First-principles data

We ran GGA-PBE on HfMoN2 in Pmmn, #59 and found that its density of states within about 0.2 eV of the Fermi level is 0.158 states/eV per atom.

We ran r²SCAN on Pt3GeSi in Cmcm (-1% biaxial strain in the (001) plane) and found that its mean in-plane stress, positive in tension is -1.961 GPa.

We ran MACE-MPA-0 (machine-learned potential) on MgO6SrTi2 in Fm-3m, #225 and found that its lowest optical phonon at the zone centre (negative if imaginary) is -255.7 cm⁻¹.

We ran SevenNet-0 (machine-learned potential) on GaInO6Sc2 in R3, #146 (-3% [0001] uniaxial strain, lateral dimensions fixed) and found that its energy relative to the unstrained cell is 7.710 meV/atom and its uniaxial stress, positive in tension is -7.032 GPa.

In experiments on Fe4N (γ', Pm-3m), the saturation moment per atom is 1.8 μB (0 K). When gamma′-Fe4N in Pm-3m (spins alternating (111) planes) is calculated with GGA-PBE, the magnetic moment is 0.00 μB per atom.

We ran MEAM (force field) on CoMnNi6 in C2/m, #12 (+0.5% isotropic strain within the (001) plane) and found that its volume is 11.2 Å³ per atom.

We ran HSE06@PBE on a sheet of CdPb5O6 (+1% uniaxial strain in its plane, at right angles to a shortest lattice vector, other dimensions held) and found that its ionization energy is 5.34 eV.

When Zr2Fe3Ga in P63/mmc (+2.4% biaxial strain in the (10-10) plane) is calculated with GGA-PBEsol, the lattice constant c is 8.248 Å, the density is 7.899 g/cm³, the mean distance to the nearest neighbour is 2.566 Å, the shortest distance from Fe to its first shell of neighbours is 2.378 Å, the longest distance from Fe to its first shell of neighbours is 2.965 Å and the strain normal to the (10-10) plane is -1.563 %.